crystal & space group & case & theory & remark & result \\
\hline
PbGe₂C & P3m1 & - & rev-vdW-DF2 & - & average DOS within approximately ±0.2 eV of the Fermi level 0.494 states/eV per atom; avg. Fermi velocity v_F 6.726 10⁵ m/s \\
SrCaHfAlO₆ & F4̄3m & - & r2SCAN meta-GGA & - & average DOS within approximately ±0.2 eV of the Fermi level 0.440 states/eV per atom \\
InSn & Cmme & at 0.5 GPa & DFT (PBEsol) & - & average DOS within approximately ±0.2 eV of the Fermi level 0.470 states/eV per atom; avg. Fermi velocity v_F 10.24 10⁵ m/s \\
LaTiAl4 & P6/mmm & +1.5% uniaxial strain along [11-20] & rev-vdW-DF2 & - & average DOS within approximately ±0.2 eV of the Fermi level 0.643 states/eV per atom; elastic strain energy 1.769 meV atom⁻¹; uniaxial stress (+ tensile, − compressive) 1.937 GPa \\
Pb2CdSeTe2 & I4mm & +2% biaxial strain in the (001) plane & DFT (PBE) & doubtful & average DOS within approximately ±0.2 eV of the Fermi level 0.055 states/eV per atom \\
NiRuAl2 & P4/mmm & - & DFT (PBE) & - & average DOS within approximately ±0.2 eV of the Fermi level 0.345 states/eV per atom; avg. Fermi velocity v_F 5.336 10⁵ m/s \\
AgAu₂In & F4̄3m & - & DFT (PBEsol) & - & average DOS within approximately ±0.2 eV of the Fermi level 0.273 states/eV per atom; avg. Fermi velocity v_F 13.10 10⁵ m/s \\
TiC & P6₃/mmc & - & PBE+SOC & - & average DOS within approximately ±0.2 eV of the Fermi level 0.119 states/eV per atom \\